Simulation summary

| compound | case | theory | remark | result |
|---|---|---|---|---|
| a-Hf0.5Zr0.5O2 on a-SiO2 | Zr atom (bonded to 6 O at 2.03 to 2.63 Å; 4.4 Å from the defect's centre; 6.0 Å into the amorphous Hf0.5Zr0.5O2 from the interface) at interstitial H (charge +1; 4.6 Å into the amorphous Hf0.5Zr0.5O2 from the interface) in a stack | r2SCAN ΔSCF on HSE06 geometries | atoms' shifts narrowly missed their lab check; one small model of the interface | Zr 3d chemical shift relative to the same atom in the absence of the defect 0.19 eV |
| a-ZrO2 on a-Al2O3 | Zr atom (bonded to 6 O at 2.06 to 2.33 Å and 1 Al at 3.19 Å; 2.3 Å from the defect's centre; 0.6 Å into the amorphous ZrO2 from the interface) at an O vacancy (charge 0; 0.9 Å into the amorphous Al2O3 from the interface) in a stack | HSE06 ΔSCF | atoms' shifts narrowly missed their lab check; one small model of the interface; includes a wider rearrangement of the stack | Zr 3d BE shift (reference: mean peak position inside the amorphous ZrO2, defect absent) -0.40 eV |